Simulation summary

Ba₄PBiO(100) surface (I4mm, tetragonal), 12.8 Å film by DFT (LDA) => work function 1.7 eV
VLiF₆ (C2/m, monoclinic), v_F× center (site 1 of 2), 32-atom cell by DFT-PBEsol => computed widest gap near the Fermi level 3.084 eV, computed gap between filled and empty levels 0.000 eV
ZnYAsO (R3̄m, rhombohedral), Oᵢ× center, 32-atom cell, from the pure elements by hybrid DFT (HSE06) (remark: doubtful: it includes the strain energy of another functional's geometry) => defect formation energy -1.9 eV
PtSr₂H₆ (Cmce, orthorhombic) by DFT (r2SCAN) => computed widest gap near the Fermi level 1.464 eV, computed gap between filled and empty levels 1.464 eV
NiPdScMg (F4̄3m, cubic), Pd_Sc× center, 32-atom cell, from the pure elements by MACE-MPA-0 (machine-learned potential) => defect formation energy 0.8 eV
CoFe₃ (P4/nmm, tetragonal), V_Fe× center (site 2 of 3), 32-atom cell, Co-rich by MACE-MPA-0 (machine-learned potential) => defect formation energy 2.1 eV
K4RuN6O12 (R-3), neutral K vacancy (site 1 of 2), 46-atom cell, from the pure elements by DFT-PBEsol (remark: doubtful) => defect formation energy 4.6 eV
HgCdSe₂(010) surface (Cm, monoclinic), 6.5 Å film by hybrid DFT (HSE06) => electron affinity 4.1 eV
La₅P₄Sb (C2/m, monoclinic), V_P× center (site 1 of 2), 30-atom cell, from the pure elements by hybrid DFT (HSE06) (remark: doubtful: it includes the strain energy of another functional's geometry) => defect formation energy 3.3 eV
BaAgZn2 (R3m), neutral Zn vacancy (site 1 of 2), 32-atom cell by DFT-PBEsol => density of states within about 0.4 eV of the Fermi level 0.602 states/eV per atom
HfGe₂BiO₈(100) surface (I4̄m2, tetragonal), 6.8 Å film by HSEsol (remark: doubtful: it includes the strain energy of another functional's geometry) => surface energy 0.8 J/m²
Mo₃NbZr₂N₆ (P312, trigonal), Sn_Zr center (site 1 of 2), 1 in 6 by DFT (r2SCAN) => substitution energy 5.7 eV
ZrHfC₂ (P3̄m1, trigonal), V_C× center (next to 6 Zr), 36-atom cell, from the pure elements by r2SCAN-L (remark: doubtful: it includes the strain energy of another functional's geometry) => defect formation energy 1.2 eV
RuTi₃Zr₂N₆(010) surface (C2/m, monoclinic), 13.8 Å film by SG4 => density of states within about 0.2 eV of the Fermi level 0.695 states/eV per atom
Al₃Ga₅TeSe₇ (P3m1, trigonal), P_Se center (site 3 of 7), 1 in 21 by r2SCAN+D3(BJ) => lattice constant a 3.800 Å, lattice constant c 32.13 Å, mean distance from the doped site to its 3 nearest neighbours 2.322 Å, change in volume per atom -1.081 %
Cs₂SeS₂ (Cmc2₁, orthorhombic), Csᵢ× center, 40-atom cell, from the pure elements by DFT-PBEsol (remark: doubtful) => defect formation energy 0.8 eV